Calculated properties

When RbSe2IO8 (C2/m) is calculated with r2SCAN, the mean net atomic charge of Rb from Bader analysis is 0.93 e, the mean net atomic charge of Se from Bader analysis is 2.90 e, the mean net atomic charge of I from Bader analysis is 1.73 e and the mean net atomic charge of O from Bader analysis is -1.06 e.

When Rh2Ir9Pt (P4/mmm) is calculated with r2SCAN, the mean net atomic charge of Rh from Bader analysis is 0.17 e, the mean net atomic charge of Ir from Bader analysis is -0.02 e and the mean net atomic charge of Pt from Bader analysis is -0.14 e.

We ran r2SCAN+U on CaUSi2O7 (C2) and found that its net magnetization is 0.18 μB/atom.

When Y5Ag4Au (P4/mmm) is calculated with r2SCAN, the electronic density of states N(E_F) with SO coupling is 0.55 per eV per atom.

When Mg2CoIn3 (P63/mmc) is calculated with r2SCAN, the density is 6.01 g cm⁻³.

We ran r2SCAN on Pd3Ga (P4/mbm) and found that its second-order elastic constant C11 is 252 GPa, its second-order elastic constant C12 is 109 GPa, its second-order elastic constant C13 is 140 GPa, its second-order elastic constant C33 is 238 GPa, its second-order elastic constant C44 is 65.1 GPa and its second-order elastic constant C66 is 36.1 GPa.

When C15H13N3O5SZn (P-1) is calculated with r2SCAN+rVV10, the C 2p electron count per atom (filled states) is 2.8, the centre of gravity of the occupied C 2p states with respect to the top of the valence band is -4.91 eV, the O 2p electron count per atom (filled states) is 5.0, the centre of gravity of the occupied O 2p states with respect to the top of the valence band is -2.83 eV, the S 3p electron count per atom (filled states) is 1.2 and the centre of gravity of the occupied S 3p states with respect to the top of the valence band is -5.99 eV.

We ran r2SCAN+rVV10 on orthorhombic CsPbBr3 (Pnma) and found that its Cs 5p electron count per atom (filled states) is 6.0, its centre of gravity of the occupied Cs 5p states with respect to the top of the valence band is -7.65 eV, its Pb 6s electron count per atom (filled states) is 2.0, its centre of gravity of the occupied Pb 6s states with respect to the top of the valence band is -7.04 eV, its Pb 6p electron count per atom (filled states) is 1.4 and its Br 4p electron count per atom (filled states) is 5.5.